Co in fcc Cu at the Σ = 11 symmetric tilt boundary, GB plane (113), rotation axis [1-10], one solute atom per 0.85 nm² by RPBE (remark: the same calculation in r2SCAN missed its lab check) => segregation energy at the most stable site, relative to a substitutional site in bulk Cu (negative = favorable segregation) 0.01 eV